First-principles data

pristine Al(111), ordered monolayer of the carboxylic acid C12H22O2 (R-COOH → RCOO* + ½ H2, R = undec-10-enyl), 4.84 × 10¹⁴ molecules/cm², 1 per cell; BEEF-vdW on rev-vdW-DF2 geometries (remark: not checked against measurements); work function of the uncoated surface 4.32 eV